MgBe7S5Se3 (P3m1, No. 156) by r²SCAN → calculated density 3.058 g/cc, ⟨dNN⟩ 2.155 Å, lattice parameter a 3.585 Å, lattice constant c 23.64 Å, average distance from the Mg site to its 4 nearest neighbors 2.360 Å
Sc6YGaN8 (C2, No. 5) by r²SCAN → calculated density 4.802 g/cc, ⟨dNN⟩ 2.220 Å, lattice parameter a 11.13 Å, unit-cell edge length b 6.426 Å, lattice constant c 5.544 Å, interaxial angle β in the conventional cell 109.4 deg
TiTa2Cu (P4mm, No. 99) by r²SCAN → calculated density 12.10 g/cc, ⟨dNN⟩ 2.753 Å, lattice parameter a 3.267 Å, lattice constant c 6.086 Å, average distance from the Ta site to its 14 nearest neighbors 2.956 Å
Pb3Cd2Se2Te3 (Immm) by r²SCAN → calculated density 7.632 g/cc, ⟨dNN⟩ 2.977 Å, lattice parameter a 4.310 Å, unit-cell edge length b 6.396 Å, lattice constant c 21.90 Å, average distance from the Cd site to its 6 nearest neighbors 3.007 Å
C10H6Cl6N2O2 (P-1, No. 2) by rVV10 → calculated density 1.909 g/cc, ⟨dNN⟩ 1.325 Å, lattice parameter a 5.574 Å, unit-cell edge length b 5.605 Å, lattice constant c 11.24 Å, first-shell ⟨d⟩ at the Cl site 1.796 Å
Co8Pd3 (C2/m, No. 12) by GGA-PBEsol → calculated density 10.24 g/cc, ⟨dNN⟩ 2.507 Å, lattice parameter a 8.033 Å, unit-cell edge length b 3.601 Å, lattice constant c 9.222 Å, interaxial angle β in the conventional cell 105.9 deg
LaY2Co2B2O3 (I4/mmm) by GGA-PBEsol → calculated density 6.829 g/cc, ⟨dNN⟩ 2.026 Å, lattice parameter a 3.507 Å, lattice constant c 19.94 Å, first-shell ⟨d⟩ at the O site 2.322 Å
La2Pt (R-3m, No. 166) by GGA-PBEsol → calculated density 8.655 g/cc, ⟨dNN⟩ 2.912 Å, lattice parameter a 4.393 Å, lattice constant c 16.29 Å, average distance from the La site to its 3 nearest neighbors 2.912 Å
C6H7BrO3 (P1, No. 1) by HSE06+D3 → calculated density 2.007 g/cc, ⟨dNN⟩ 1.197 Å, lattice parameter a 5.598 Å, unit-cell edge length b 5.656 Å, lattice constant c 6.143 Å, first-shell ⟨d⟩ at the Br site 1.930 Å
Mo2STe3 (P3m1, No. 156), P3m1 configuration, 18% heteroatomic pairs by rev-vdW-DF2 → calculated density 7.189 g/cc, ⟨dNN⟩ 2.631 Å, lattice parameter a 3.444 Å, lattice constant c 27.29 Å
C10Br8N2 (P21/c) by r2SCAN+D3(BJ) → calculated density 3.146 g/cc, ⟨dNN⟩ 1.583 Å, lattice parameter a 6.068 Å, unit-cell edge length b 10.69 Å, lattice constant c 12.84 Å, interaxial angle β in the conventional cell 92.88 deg
A15 V3Au, under uniaxial strain of +2% in the [110] direction by r²SCAN → calculated density 10.16 g/cc, ⟨dNN⟩ 2.492 Å, d_min(V–first shell) 2.416 Å, distance from vanadium to the furthest atom in its first coordination sphere 3.026 Å, strain averaged over the two transverse directions -0.699 %
MnAuLi (I4mm, No. 107) by GGA-PBEsol → calculated density 9.643 g/cc, ⟨dNN⟩ 2.678 Å, lattice parameter a 3.269 Å, lattice constant c 8.343 Å, average distance from the Li site to its 10 nearest neighbors 2.716 Å
Ba2Ga2O5 (Imma, No. 74) by r²SCAN → calculated density 6.294 g/cc, ⟨dNN⟩ 2.085 Å, lattice parameter a 5.778 Å, unit-cell edge length b 15.36 Å, lattice constant c 5.877 Å, first-shell ⟨d⟩ at the Ga site 1.992 Å
Li7VO6 (R3) by r²SCAN → calculated density 2.731 g/cc, ⟨dNN⟩ 1.884 Å, lattice parameter a 5.438 Å, lattice constant c 13.92 Å, average distance from the V site to its 6 nearest neighbors 1.909 Å
BaPt2Sb2 (I4/mmm, No. 139) by r²SCAN → calculated density 10.06 g/cc, ⟨dNN⟩ 2.876 Å, lattice parameter a 4.788 Å, lattice constant c 11.10 Å, average distance from the Pt site to its 4 nearest neighbors 2.678 Å
Mg2Pt5P2 (P4/mmm) by r²SCAN → calculated density 13.01 g/cc, ⟨dNN⟩ 2.471 Å, lattice parameter a 4.062 Å, lattice constant c 8.402 Å, first-shell ⟨d⟩ at the Pt site 2.693 Å
Pt7Co (I4/mmm, No. 139) by GGA-PBEsol (remark: not the ground state) → calculated density 20.27 g/cc, ⟨dNN⟩ 2.742 Å, lattice parameter a 5.487 Å, lattice constant c 7.753 Å, average distance from the Pt site to its 12 nearest neighbors 2.743 Å
FeTi2S4 (Fd-3m, No. 227) by GGA-PBEsol (remark: not the ground state) → calculated density 3.855 g/cc, lattice parameter a 9.879 Å, average distance from the Ti site to its 6 nearest neighbors 2.438 Å [observed: FeTi2S4 (heideite, C2/m): density = 3.95 g/cm³]
Mg3Cu3Bi4 (P-43m, No. 215) by r²SCAN → calculated density 6.907 g/cc, ⟨dNN⟩ 2.752 Å, lattice parameter a 6.418 Å, average distance from the Bi site to its 6 nearest neighbors 2.804 Å
Mn4CoPd15 (P4/mmm, No. 123) by GGA-PBEsol → calculated density 10.94 g/cc, ⟨dNN⟩ 2.707 Å, lattice parameter a 3.845 Å, lattice constant c 19.25 Å, average distance from the Pd site to its 12 nearest neighbors 2.720 Å
Hf3S2Te4 (P3m1, No. 156) by r2SCAN+rVV10 → calculated density 7.342 g/cc, ⟨dNN⟩ 2.730 Å, lattice parameter a 3.849 Å, lattice constant c 19.57 Å, average distance from the Hf site to its 6 nearest neighbors 2.768 Å
NbSn3Se7Te (P3m1) by r2SCAN+D3(BJ) → calculated density 6.241 g/cc, ⟨dNN⟩ 2.737 Å, lattice parameter a 3.698 Å, lattice constant c 25.37 Å, average distance from the Sn site to its 6 nearest neighbors 2.783 Å
NbSn3Se8 (P3m1, No. 156) by r2SCAN+rVV10 → calculated density 5.869 g/cc, ⟨dNN⟩ 2.685 Å, lattice parameter a 3.752 Å, lattice constant c 25.08 Å, average distance from the Nb site to its 6 nearest neighbors 2.655 Å